DFT results

Compound & Symmetry & Theory & Remark & Net moment [μB per atom] \\
\hline
Ti4Ni15Sb & P4/m & r²SCAN & - & 0.00 \\
Zr3Sr6O10S2 & P21/c & r²SCAN & - & 0.00 \\
Hf3Cu4Sn4 & I-42m & r²SCAN & - & 0.00 \\
NbBa2N3 & C2/c & HSE & - & 0.00 \\
Cs4Ca3I10 & I4/mmm & r²SCAN+rVV10 & - & 0.00 \\
Co12Hg2Si16O41Cl8 & Cm & r²SCAN+U+rVV10 & the magnetic order is undecided & 0.46 \\
HfLuN2 & Fd-3m & r²SCAN & - & 0.00 \\
Co4Ni3GdO12 & Im-3 & r²SCAN & the magnetic order is undecided & 0.30 \\
Zn2Rh4CsAs2 & P4/mmm & r²SCAN+rVV10 & - & 0.00 \\
Li2MgSnS4 & Pc & r²SCAN+rVV10 & - & 0.00 \\
α-Bi2O3 & - & r²SCANh & - & 0.00 \\
Sr2C3 & C2/m & r²SCAN+rVV10 & - & 0.00 \\